Ga5N2As3 [C2, #5], O_i⁰, 30-atom cell, from the pure elements | DFT-LDA (remark: doubtful: it includes the strain energy of another functional's geometry) | defect formation enthalpy ΔHf -1.66 eV
Y2ZnAl intermetallic [Amm2, #38], Vac_Zn⁰, 24-atom cell, from the pure elements | r2SCAN+D3(BJ) | defect formation enthalpy ΔHf 1.86 eV